Calculated properties

the reaction MoOF3* → MoOF2* + F* on Mo(110) precovered with 10.7 O per nm², 1.12 nm² cell by optB88-vdW//rev-vdW-DF2 (remark: the same calculation in rev-vdW-DF2 missed its lab check on clean surfaces' barriers; the layer rearranges into a higher form than its reference, and a lower one may exist; an adsorbed state may be short-lived; the layer has a lower arrangement that the search missed) -> reverse reaction barrier with respect to separately adsorbed products 0.88 eV